When the sigma-3 asymmetric tilt grain boundary (110)/(114) with tilt axis [1-10] in fcc Cu is calculated with LAK + Landauer transport (remark: the same calculation in r2SCAN missed its lab check), the ASR (area-specific resistance) is 0.100 fΩ m², the average electron reflection coefficient, incident from the (110) grain is 11.9 %, the average electron reflection coefficient, incident from the (114) grain is 8.76 % and the specific Landauer conductance (per unit area) is 1.031 ×10¹⁵ S/m².

When the reaction O-H* + MoCl5 → O-MoCl4* + HCl on a-HfO2 (6.7 OH/nm²) (1.19 nm² supercell, gas pressure 10 Pa) is calculated with transition-state theory on rev-vdW-DF2//r2SCAN+rVV10 (remark: this method missed its lab check on sticking probabilities; includes a rearrangement of the surface; one patch of a glass that a learned potential made; the saddle may be that of another motion; with estimated vibrations), the Arrhenius activation energy referenced to the adsorbed state at 250 °C is 0.76 eV and the base-10 logarithm of the unimolecular rate constant from the adsorbed state in s⁻¹ at 250 °C is 4.6.

When the reaction O-H* + SiH2I2 → O-SiHI2* + H2 (first ligand exchange) on SiO2(101) (α-cristobalite, 4.9 single silanols/nm²) (calculated in a cell of 1.63 square nanometers) is calculated with transition-state theory on RPBE//r2SCAN+rVV10 (remark: r2SCAN+rVV10 missed its lab check on barriers), the log10(r/s⁻¹) per free site from the gas at 1 Torr and 100 °C is -22.6, the log10(r/s⁻¹) per free site from the gas at 1 Torr and 200 °C is -17.8, the log10(r/s⁻¹) per free site from the gas at 1 Torr and 300 °C is -14.7 and the log10(r/s⁻¹) per free site from the gas at 1 Torr and 400 °C is -12.5.

We ran ωB97X-D3(BJ) on the pre-reaction complex for the gas-phase abstraction reaction Zn(C2H5)2 + H → Zn(C2H4)(C2H5) + H2 (multiplicity = 2) and found that its ΔS with respect to the free reactants at 298 K and 1 bar is -79.4 J/(mol K), its additional inter-reactant Zn–H bond distance is 1.55 Å, its Mayer bond order of the extra zinc–hydrogen bond connecting the two reactant fragments is 0.94, its Hirshfeld group charge Q of the atoms originating from the first reactant is 0.19 e and its α minus β electron population on the first reactant's atoms is 0.98.

We ran LAK on r2SCAN geometries on an O atom (bonded to 1 In, 1 Ga and 1 Zn; 3.19 Å from the defect) at an O vacancy (charge 0; the missing O was bonded to 1 Ga and 2 Zn; nearest metals Ga at 1.6 Å, Zn at 1.7 Å, Zn at 2.1 Å, Zn at 2.9 Å and Ga at 3.0 Å) in a-InGaZnO4 at a low density of 5.24 g/cm³ (remark: such values missed their lab check; a learned potential made the glass; includes a lasting rearrangement of the glass) and found that its NQCC C_Q for ¹⁷O is 3.72 MHz.

We ran scalar-relativistic r2SCAN on an isolated pair of neutral He and Sb atoms (lowest electronic state found) and found that its highest occupied orbital eigenvalue εH at 1.4 Å is -4.60 eV, its highest occupied orbital eigenvalue εH at 1.5 Å is -4.54 eV, its highest occupied orbital eigenvalue εH at 1.6 Å is -4.49 eV, its highest occupied orbital eigenvalue εH at 1.8 Å is -4.45 eV, its highest occupied orbital eigenvalue εH at 2 Å is -4.52 eV and its highest occupied orbital eigenvalue εH at 2.2 Å is -4.97 eV.

We ran CCSD(T)//PBE0-D3(BJ) on the gas-phase reaction BMe3 + NH3 → BMe2(NH2) + CH4 (remark: not checked against measurements) and found that its enthalpy of reaction at 298 K is -128.4 kJ mol⁻¹.

We ran DLPNO-CCSD(T)/CBS//B3LYP-D4 plus ωB97M-V/SMD solvation with no outer waters and a literature proton hydration energy on the aqueous deprotonation reaction [Zn(H3SiO4)(H2O)5]⁺ → [Zn(H3SiO4)(OH)(H2O)4] + H⁺ (ligand, in any protonation state: silicate) (remark: the same calculation in ωB97M-V/SMD missed its lab check; the method's mean absolute error on like measurements is 4.4 log units) and found that its acid dissociation exponent at 25 °C is 10.4.

When the reaction O-H* + O-InMe2* → (O)2InMe* + CH4 (later ligand exchange; following O-H* + InMe3 → O-InMe2* + CH4; the grafted In is bonded to one O and one OH of the surface) on hydroxylated rutile SnO2(110) (4.7 terminal OH nm⁻², 4.7 bridging OH nm⁻²) (cell cross-section 1.29 nm² parallel to the surface) is calculated with ωB97M-V//r2SCAN+rVV10 (remark: r2SCAN+rVV10 missed its lab check on barriers; sensitive to the slab's thickness), the barrier height is 1.37 eV and the Eb,rev referenced to the adsorbed products is 1.82 eV.

When zirconium at a substitutional site in Ta (Im-3m, cubic) is calculated with LAK + defect scattering theory (remark: spin-orbit coupling would change it), the dilute-limit defect resistivity per at.% is 1.26 μΩ cm per at.%.

We ran HSE06 hybrid DFT on N replacing O in the TiN(001) / a-HfO2 / TiN(001) stack (distance to the outermost electrode plane 2.4 Å, interface 1, neighbours: 2 Hf, 1 Ti, sheet density 8.6×10¹³ cm⁻²) (remark: one site in one model; includes another atom's leaving its site) and found that its number of electrons transferred from the defect to the electrode (Bader) is -0.42 and its Bader charge of the N atom is -1.76 e.

We ran r2SCAN meta-GGA on an In atom (bonded to 5 O; to 6 O without the defect; 2.35 Å from the defect) at an O vacancy (charge 0; the missing O was bonded to 4 In; nearest metals In at 2.0 Å, In at 2.0 Å, In at 2.4 Å, In at 2.7 Å and In at 4.0 Å) in amorphous form of In2O3 (remark: not checked against measurements; a learned potential made the glass; it may ionize in a larger cell; with the core hole its sign may differ) and found that its initial-state contribution to the In 1s binding energy shift from the average over In atoms in the defect-free film is 0.47 eV and its initial-state In 1s core-level binding energy shift relative to the same atom in the defect-free structure is 0.37 eV.

We ran r2SCAN+rVV10//rev-vdW-DF2 on HCOO* → HCO* + O* on Ru(10-15) (remark: the same calculation in rev-vdW-DF2 missed its lab check; a much lower path may exist) and found that its activation energy from the adsorbed reactant is 1.16 eV.

We ran ωB97M-V//ωB97X-D3(BJ) on gaseous ZrHCl2⁺ (cation of: dichlorohydridozirconium) and found that its ground-state multiplicity is 1.

When a free-standing (001) film of 6 cation layers cut from polar orthorhombic (Pca21) HfO2 (polar axis c, 1×2 cell, with 2 × (OH⁻ added on the positive face and H⁺ added on the negative face), doped with 2 Sm for Hf and 1 O vacancy per 52 Å² cell, dopants in the outermost cation layer at the polarization's negative face) is calculated with one-shot HSE06 on r2SCAN+rVV10 orbitals and geometries (remark: not checked against measurements), the solution energy (taking up bixbyite Sm2O3 and giving off monoclinic HfO2) is -0.494 eV per Sm.

We ran PBE0-D3(BJ)/SMD//B3LYP-D4 with 12 explicit outer waters on the solution-phase equilibrium HO2⁻ + [Cr(HO2)(H2O)5]²⁺ ⇌ [Cr(HO2)2(H2O)4]⁺ + H2O (solvent: water) (ligand, in any protonation state: peroxide) (remark: the same calculation in ωB97M-V/SMD missed its lab check; the method's mean absolute error on like measurements is 2.2 log units) and found that its lg K for complex formation at 25 °C is 6.0.

When substitutional Si on W sites at the (112)[1-10] symmetric tilt grain boundary of C11b-WSi2 (substituting on the most compressed W site, one antisite atom per 0.82 nm²) is calculated with r2SCAN meta-GGA (remark: not checked against measurements; the antisite atom relaxes over 1 Å off that site), the E_seg relative to a substitutional site in bulk WSi2 (negative if bound) is -2.28 eV.

We ran r2SCAN-D4//rev-vdW-DF2 on solid Ta(C2H6Te)Cl5 (C2H6Te has SMILES C[Te]C) (molecular crystal, space group Cmc21, 2 formula units per primitive cell) (remark: the same calculation in rev-vdW-DF2 missed its lab check on differences between like compounds) and found that its magnitude of the static lattice energy (vibrations neglected) is 90.9 kJ mol⁻¹, its enthalpy of sublimation at 298 K is 86.0 kJ mol⁻¹ and its D4 London dispersion contribution to the sublimation energy (no vibrations) is 51.1 kJ mol⁻¹.

We ran rev-vdW-DF2 on NH2NH adsorbed on Ir(111) precovered with 3.9 NH per nm² (1.03 nm² cell) (remark: this method missed its lab check on clean surfaces; the layer has a lower arrangement that the search missed; the search may have missed a lower arrangement of the layer) and found that its formation energy ΔEf with respect to gaseous NH3 and H2 is 1.16 eV and its adsorption energy relative to that on the clean surface (positive = destabilized) is 0.81 eV.

We ran r2SCAN meta-GGA on the B–vacancy complex in Rh (Fm-3m, cubic) (remark: not checked against measurements) and found that its common logarithm of the vacancy content per matrix atom that puts half of the B in B–vacancy complexes at 100 °C is -9.5, its common logarithm of the vacancy content per matrix atom that puts half of the B in B–vacancy complexes at 400 °C is -5.8 and its common logarithm of the vacancy content per matrix atom that puts half of the B in B–vacancy complexes at 800 °C is -4.1.

We ran one-shot HSE06 on r2SCAN+rVV10 orbitals and geometries on a free-standing (100) film of 7 cation layers cut from rock salt (Fm-3m) MgO (3×3 cell, bare) (remark: not checked against measurements; the k-mesh can miss a band edge) and found that its electron affinity (EA) based on the bulk conduction band edge, averaged over the top and bottom surfaces is -0.36 eV.

We ran rev-vdW-DF2//r2SCAN+rVV10 on the etch step *NiCl + *Cl → NiCl2(g) (the Ni is an adatom, and takes Cl from the terrace) on NiAl(110) with 6.5 chlorine atoms per square nanometre on the terrace (simulation cell with a 0.92 nm² cross-section parallel to the surface) (remark: not checked against measurements) and found that its activation energy barrier is 0.18 eV.

We ran r2SCAN-D4//ωB97X-D3(BJ) on the gas-phase ligand exchange GaF3 + SiH2Cl2 → GaHF2 + SiHCl2F (remark: not checked against measurements) and found that its ΔH_rxn at 298 K is -92.5 kJ mol⁻¹.

When the aqueous equilibrium [PtCl3(H2O)]⁻ + Cl⁻ ⇌ [PtCl4]²⁻ + H2O is calculated with ωB97M-V/SMD//B3LYP-D4 with no outer waters (remark: this method missed its lab check; the method's mean absolute error on like measurements is 8.1 log units), the lg K for complex formation at 25 °C is 6.5 and the standard reaction free energy ΔG° at 25 °C is -36.9 kJ mol⁻¹.

We ran RPBE on oxygen incorporated interstitially at the asymmetric Σ75 (3 -4 0)/(2 -11 10) interface between CsCl-type RuAl grains misoriented by 52.2° (127 sites prescreened with a machine-learned potential, this one at rank 16 from the most stable, 0.75 solute atoms per square nanometre) (remark: not checked against measurements) and found that its energy change on segregation from the most stable site in bulk RuAl (negative for binding) is -1.05 eV.

When the reaction O-[C3H9Si]* + MoO2Cl2 → O-MoOCl2(O[C3H9Si])* at a full inhibitor layer of (dimethylamino)trimethylsilane (bound by SiMe3(NMe2) + H* → SiC3H9* + C2H7N; 2.7 per nm²), less one molecule per cell, on amorphous MoO3 slab with a surface OH density of 4.1 per nm², modeling the native oxide on molybdenum (1.46 nm² supercell, gas pressure 10 Pa) is calculated with transition-state theory on rev-vdW-DF2//r2SCAN+rVV10 (remark: not checked against measurements; from a constrained structure, not a true saddle; one patch of a glass that a learned potential made; the product can fall back, so it assumes a further step that takes 1 s; with estimated vibrations), the log10 of the net turnover frequency in s⁻¹ at 250 °C, neglecting competing reactions is -16.2, the log10 of the net turnover frequency in s⁻¹ at 400 °C, neglecting competing reactions is -14.7 and the log10 of the net turnover frequency in s⁻¹ at 550 °C, neglecting competing reactions is -14.6.

We ran transition-state theory on r2SCAN+rVV10 on the reaction [C2H3O2]* + Mo(cht)(CO)3 → [C2H3O2]Mo(cht)(CO)2* + CO (Mo(cht)(CO)3 = tricarbonyl(cycloheptatriene)molybdenum) at a full inhibitor layer of acetic acid (bound by AcOH + OH* → C2H3O2* + H2O; 5.4 per nm²), less one molecule per cell, on a-Al2O3 (7.2 OH/nm²) (1.11 nm² supercell, gas pressure 10 Pa) (remark: not checked against measurements; from a constrained structure, not a true saddle; one patch of a glass that a learned potential made; the reference layer relaxed to a lower form; the slab has a lower form; with estimated vibrations) and found that its log10 of the net turnover frequency in s⁻¹ at 150 °C, neglecting competing reactions is -13.6, its log10 of the net turnover frequency in s⁻¹ at 250 °C, neglecting competing reactions is -11.4 and its log10 of the net turnover frequency in s⁻¹ at 350 °C, neglecting competing reactions is -9.9.

We ran RPBE//r2SCAN+rVV10 on the reaction N-H* + ZnEt2 → N-ZnEt* + C2H6 (first ligand exchange) on AlN(10-10) with NH2 on every surface Al and H on every surface N, one per atom (cell cross-section 0.93 nm² parallel to the surface) (remark: r2SCAN+rVV10 missed its lab check on barriers) and found that its Ea (relative to the adsorbed state) is 1.05 eV, its transition-state energy relative to the separated reactants is 1.60 eV, its Eb,rev referenced to the adsorbed products is 1.92 eV and its Ea,overall incl. desorption (largest energy increase from any state to a later one) is 1.60 eV.

We ran LDA on r2SCAN+rVV10 geometries on a vacuum-separated HfO2 (101) slab containing 6 cation planes and constructed from the tetragonal structure (space group P42/nmc) (indexed on a 3.6 × 3.6 × 5.2 Å cell, bare, doped with 1 Ce for Hf per 45 Å² cell, dopants in the outermost cation layer) (remark: not checked against measurements; the doped film is only metastable) and found that its solution energy (taking up fluorite CeO2 and giving off monoclinic HfO2) is -0.820 eV per Ce and its vacuum-level step change ΔΔE_vac (doped minus undoped, dopant side minus opposite side) is -0.41 eV.

We ran harmonic transition-state theory on RPBE//rev-vdW-DF2 on the reaction BC* → B* + C* on Ni/Si-terminated NiSi(111) and found that its lg(k_fwd/s⁻¹) at 200 °C is 0.7, its lg(k_fwd/s⁻¹) at 300 °C is 2.9 and its lg(k_fwd/s⁻¹) at 400 °C is 4.4.

When t-phase ZrO2 (P42/nmc) with 3.12% Sr (cation-site basis) and 1.56% compensating O vacancies (O-site basis) (fully relaxed Zr31SrO63 supercell, one special quasi-random structure) is calculated with DFT-LDA (remark: not checked against measurements), the shortest lattice parameter of the pseudocubic cell is 5.049 Å, the bpc (apc ≤ bpc ≤ cpc) is 5.049 Å and the largest pseudocubic lattice parameter is 5.114 Å.

We ran r2SCAN+rVV10//PBE0-D3(BJ) on the gas-phase reaction Al(CH2CHCH2)I2 → Al(CH2CHCH)I + HI (remark: the same calculation in ωB97M-V missed its lab check on main-group barriers; the saddle lies below the separated products) and found that its ΔH‡(298 K), single step is 213.5 kJ mol⁻¹.